Simulation summary

DD-PBE0 on HSE06 geometries run on beta-Si3N4, nitrogen on the silicon site, charge +2, spin 1/2, about Cs symmetry, nucleus: N with 2 Si at 1.72 Å, with the most spin finished: isotropic ¹⁴N hfcc = 23.7 MHz, dipolar hyperfine coupling T of ¹⁴N (A∥ = A_iso + 2T) = 37.6 MHz, e²Qq/h (¹⁴N) = 5.25 MHz, site spin magnetisation (Voronoi-cell integration) = 0.789 electrons